r2SCAN meta-GGA predicts that Sc on the Ce site (ScCe) in fluorite CeO2 (in the q = -1 charge state) (remark: such values missed their lab check, which had only other elements) has an initial-state Ce 3d binding-energy shift from the perfect crystal (mean over 7 atoms 3.8 Å from the defect's centre) of -0.17 eV.